Calculations on the aqueous cleavage of the Si-N bond of Si(NH2)2F-NHSiH3 (a cluster model of silicon nitride) by HO2⁻ (keeping its O-O bond) (3 added explicit waters, c(etchant) = 1 mol/L, along the associative path) with PBE0-D3(BJ)/SMD//B3LYP-D4 (remark: this method missed its lab check; in ωB97M-V/SMD it lies below a neighboring minimum, so is no barrier from that side) yield a Gibbs energy of the second transition state relative to the separated reactants (H transfer, 25 °C) of 20.0 kJ/mol. Calculations on Si–O cleavage by HF at Si(OH)2-O in the Si(OH)2O(SiH2O) ring (strained-SiO2 cluster model, aqueous) (3 added explicit waters, c(etchant) = 1 mol/L, along the associative path) with DLPNO-CCSD(T)/CBS//B3LYP-D4 plus ωB97M-V/SMD solvation (remark: this method missed its lab check; in ωB97M-V/SMD it lies below a neighboring minimum, so is no barrier from that side) yield a Gibbs energy of the second transition state relative to the separated reactants (Si-O breaks and H transfer, 25 °C) of -23.5 kJ/mol. Calculations on the wet-etch step in which HF and H3O⁺ in water jointly break the Ge-O bond of the GeO2 cluster model GeCl(OH)2-OGeH3 (reactants plus 3 explicit H2O, preformed etchant complex conc. 1 M, associative mechanism) with ωB97M-V/C-PCM//B3LYP-D4 (remark: this method missed its lab check; in ωB97M-V/SMD it lies below a neighboring minimum, so is no barrier from that side) yield a Gibbs energy of the second transition state relative to the separated reactants (H transfer, 25 °C) of 19.9 kJ/mol. With PBE0-D3(BJ)/SMD//B3LYP-D4, we obtain for hydrolytic Si–Si scission of SiH(GeH3)2-SiH3, a cluster model for SiGe, in water (in neat water with 3 additional explicit waters, direct route without adduct formation) (remark: this method missed its lab check; in ωB97M-V/SMD it lies below a neighboring minimum, so is no barrier from that side) a Gibbs energy of the second transition state relative to the separated reactants (3 H transfers, 25 °C) of 123.0 kJ/mol.